GeSiO4 (No. 65), [100] axis strained uniaxially by +3% | MACE-MPA-0 (machine-learned potential) | E_strain: 10.40 meV atom⁻¹ | applied uniaxial stress (σ > 0 for tension): 12.16 GPa
Si5C4Ge (No. 8), uniaxially strained by +1% along [100], zero transverse strain | PET-OMAD-S (machine-learned potential) | E_strain: 1.476 meV atom⁻¹ | applied uniaxial stress (σ > 0 for tension): 3.853 GPa